rev-vdW-DF2 gives Al(N(CH3)2)Br* → Al(N(CH3)2)* + Br* on Al-terminated Al3Ti(110) a Al-Br distance in the transition state (breaking bond) of 3.57 Å, a magnitude of the transition state's imaginary frequency (rigid slab) of 35 cm-1, a net Bader charge on the adsorbate in the transition state of -1.21 e and a zero-point correction to the forward barrier of -0.02 eV.
rev-vdW-DF2 predicts that the elementary step AlBrI* → AlI* + Br* at the Al/Sc-terminated (111) surface of Al3Sc has a Al-Br distance in the transition state (breaking bond) of 3.19 Å, a magnitude of the transition state's imaginary frequency (rigid slab) of 61 cm-1, a net Bader charge on the adsorbate in the transition state of -0.75 e and a zero-point correction to the forward barrier of -0.01 eV.
rev-vdW-DF2 gives dissociation of adsorbed AlHBr into AlH* and Br* on Al-terminated Al3Ta(110) a Al-Br distance in the transition state (breaking bond) of 3.65 Å, a magnitude of the transition state's imaginary frequency (rigid slab) of 34 cm-1, a net Bader charge on the adsorbate in the transition state of -1.07 e and a zero-point correction to the forward barrier of -0.04 eV.
rev-vdW-DF2 gives dissociation of adsorbed AlBrCl3 into adsorbed AlCl3 and an adsorbed Br atom on Al-terminated γ-TiAl(110) a Al-Br distance in the transition state (breaking bond) of 2.51 Å, a magnitude of the transition state's imaginary frequency (rigid slab) of 76 cm-1, a net Bader charge on the adsorbate in the transition state of -1.19 e and a zero-point correction to the forward barrier of 0.01 eV.
rev-vdW-DF2 predicts that AlBr* + * → Al* + Br* on Mo(111), with * a surface site has a Al-Br distance in the transition state (breaking bond) of 3.22 Å, a magnitude of the transition state's imaginary frequency (rigid slab) of 25 cm-1, a net Bader charge on the adsorbate in the transition state of -0.02 e and a zero-point correction to the forward barrier of 0.00 eV.